First-principles data

According to PBE0-D3(BJ)//ωB97X-D3(BJ), the gas-phase dissociative electron attachment e⁻ + SbCl2(OSiMe3) → SbCl(OSiMe3) + Cl⁻ (remark: not checked against measurements) has a thermochemical threshold at 0 K of 0.01 eV.
According to PBE0-D3(BJ)//ωB97X-D3(BJ), the gas-phase dissociative ionization e⁻ + LaH(OEt)2 → La(OEt)2⁺ + H + 2 e⁻ (remark: not checked against measurements) has a thermochemical threshold at 0 K of 7.40 eV.
At the r2SCAN-D4//ωB97X-D3(BJ) level, the gas-phase dissociative electron attachment e⁻ + CrO2(OH)(OtBu) → CrO2(OtBu)⁻ + OH (remark: not checked against measurements; the double hybrid and the other functionals disagree) shows a thermochemical threshold at 0 K of 1.62 eV.
According to CCSD(T)//ωB97X-D3(BJ), the gas-phase dissociative ionization e⁻ + MoOCl(OiPr) → MoO(OiPr)⁺ + Cl + 2 e⁻ (remark: not checked against measurements; some of this molecule's thresholds have a large triples correction) has a thermochemical threshold at 0 K of 11.85 eV.